DFT results

Crystal; Case; Theory; Remark; Electric quadrupole coupling constant C_Q of the O-17 nucleus [MHz]; Quadrupolar asymmetry
InGaZnO4 (amorphous, low density, 4.75 g/cm³); "O atom (bonded to 2 In and 1 Zn; 3.95 Å from the defect) at an O vacancy holding one H (charge -1; as H on metal; the missing O was bonded to 1 In, 1 Ga and 1 Zn; nearest metals Zn at 1.6 Å, Ga at 2.0 Å, In at 2.5 Å, Ga at 3.2 Å and Zn at 3.7 Å)"; r²SCAN; "such values missed their lab check; a learned potential made the glass; metals trap two of the electrons, and in HSE06 such forms are almost never as stable as charge +1"; 4.58; 0.41